First-principles data

spin-polarised G₀W₀@r²SCAN gives Fe2TiO5 (space group Cmcm) (start: r²SCAN) an E(lowest empty d) − E_CBM (G0W0, r2SCAN starting point) of 0.00 eV.

spin-polarised G₀W₀@r²SCAN gives LiNiSbO4 (space group Imma, No. 74) (start: r²SCAN) an E(lowest empty d) − E_CBM (G0W0, r2SCAN starting point) of 1.62 eV.

spin-polarised G₀W₀@r²SCAN gives monoclinic lithium manganese dioxide (start: r²SCAN) an E(lowest empty d) − E_CBM (G0W0, r2SCAN starting point) of 0.00 eV.

spin-polarised G₀W₀@r²SCAN predicts that MgVO3 (space group Cmcm) (start: r²SCAN) has an E(lowest empty d) − E_CBM (G0W0, r2SCAN starting point) of 0.00 eV.

spin-polarised G₀W₀@r²SCAN gives Cs2NiO2 (space group I4/mmm, No. 139) (start: r²SCAN) an E(lowest empty d) − E_CBM (G0W0, r2SCAN starting point) of 0.00 eV.

spin-polarised G₀W₀@r²SCAN predicts that Ba3Mn2O8 (space group R-3m) (start: r²SCAN) has an E(lowest empty d) − E_CBM (G0W0, r2SCAN starting point) of 0.00 eV.

spin-polarised G₀W₀@r²SCAN gives MnSn2O6 (space group P42/mnm) (start: r²SCAN) an E(lowest empty d) − E_CBM (G0W0, r2SCAN starting point) of 0.00 eV.

spin-polarised G₀W₀@r²SCAN gives CsFeO2 (space group Fd-3m) (start: r²SCAN) an E(lowest empty d) − E_CBM (G0W0, r2SCAN starting point) of 0.00 eV.